Computed values

hexagonal SZn [P63mc], Holt IDB on the (10-10) plane, laterally displaced from the ideal structure; PBEsol on r2SCAN geometries (remark: not checked against measurements); fault energy 2148 mJ/m²
Au [Fm-3m], intrinsic stacking fault on (111), under 3% tensile strain along the plane's normal, counting the work against that constant stress; LDA on r2SCAN geometries (remark: not checked against measurements); fault energy 16.5 mJ/m²
AlAs [F-43m], coherent twin boundary on (111), a rotation twin, with 2×10²⁰ free electrons per cm³; PBEsol on r2SCAN geometries (remark: not checked against measurements); fault energy 11.5 mJ/m²
hexagonal Sc [P63/mmc], T2 (I3) stacking fault on (0001); RPBE on r2SCAN geometries (remark: not checked against measurements); fault energy 158 mJ/m²
InN [P63mc], inversion domain boundary of the type IDB* on (10-10), with 10×10²⁰ free electrons per cm³; r2SCAN meta-GGA (remark: not checked against measurements); fault energy 213 mJ/m²
Ge [Fd-3m], twin lamella three spacings thick on (111), both faces together; r2SCAN meta-GGA (remark: not checked against measurements); fault energy 71.2 mJ/m²; fault energy before relaxation 75.2 mJ/m²
cubic AsGa [F-43m], intrinsic SF on (111), 3% out-of-plane tensile strain, with work against the resulting constant stress counted in the energy; PBEsol on r2SCAN geometries (remark: not checked against measurements); fault energy 38.1 mJ/m²
cubic AsB [F-43m], intrinsic SF on (111), ε∥ = +2% (biaxial, in-plane, tension positive); PBEsol on r2SCAN geometries (remark: not checked against measurements); fault energy 73.7 mJ/m²
AlSb [F-43m], antiphase boundary on (110), with 2×10²⁰ free holes per cm³; r2SCAN meta-GGA (remark: not checked against measurements); fault energy 422 mJ/m²
BN [F-43m], coherent twin boundary on (111), a rotation twin, with 2×10²⁰ free holes per cm³; LDA on r2SCAN geometries (remark: not checked against measurements); fault energy 83.1 mJ/m²
cubic V [Im-3m], CTB on (112), laterally displaced from the ideal structure; RPBE on r2SCAN geometries (remark: not checked against measurements); fault energy 223 mJ/m²
hexagonal CSi [P63mc], SSSF (4,2) on (0001), 6H polytype, Zhdanov notation read towards the Si face, 3% tensile strain normal to the plane, work against the constant normal stress included; LDA on r2SCAN geometries (remark: not checked against measurements); fault energy 2.8 mJ/m²
CdSe [F-43m], intrinsic stacking fault on (111); r2SCAN meta-GGA; fault energy -1.1 mJ/m²; fault energy before relaxation -1.0 mJ/m²
cubic Pt [Fm-3m], CTB on (111), 3% out-of-plane tensile strain, with work against the resulting constant stress counted in the energy; LDA on r2SCAN geometries (remark: not checked against measurements); fault energy 127 mJ/m²
InAs [F-43m], intrinsic stacking fault on (111), under 3% compressive strain along the plane's normal, counting the work against that constant stress; r2SCAN meta-GGA (remark: not checked against measurements); fault energy 38.9 mJ/m²
the intrinsic stacking fault on (111) in a random fcc Ag0.917Sn0.083 alloy, without segregation; PBEsol on r2SCAN geometries (remark: the same calculation in r2SCAN missed its lab check); fault energy -3.6 mJ/m²
tetragonal AlTi [P4/mmm], CTB on (111), 2% in-plane biaxial compression; LDA on r2SCAN geometries (remark: not checked against measurements); fault energy 83.3 mJ/m²
hexagonal GaN [P63mc], (10-10) IDB*, 3% out-of-plane tensile strain, with work against the resulting constant stress counted in the energy; r2SCAN meta-GGA (remark: not checked against measurements); fault energy 273 mJ/m²
AlN [P63mc], I1 stacking fault on (0001), under 3% tensile strain along the plane's normal, counting the work against that constant stress; LDA on r2SCAN geometries (remark: not checked against measurements); fault energy 66.9 mJ/m²
C [Fd-3m], coherent twin boundary on (111), with 10×10²⁰ free holes per cm³; HSE06 on r2SCAN geometries (remark: not checked against measurements; the cell has little or no gap); fault energy 132 mJ/m²
cubic Ir [Fm-3m], intrinsic SF on (111), 3% out-of-plane compression, with work against the resulting constant stress counted in the energy; PBEsol on r2SCAN geometries (remark: not checked against measurements); fault energy 387 mJ/m²
Ti [P63/mmc], I1 stacking fault on (0001), under 2% tensile biaxial strain in the plane; RPBE on r2SCAN geometries (remark: not checked against measurements); fault energy 171 mJ/m²
cubic Si [Fd-3m], intrinsic SF on (111), 3% out-of-plane tensile strain, with work against the resulting constant stress counted in the energy; PBEsol on r2SCAN geometries (remark: not checked against measurements); fault energy 17.9 mJ/m²
cubic Al3Sc [Pm-3m], CTB on (111), 2% in-plane biaxial compression; LDA on r2SCAN geometries (remark: not checked against measurements); fault energy 121 mJ/m²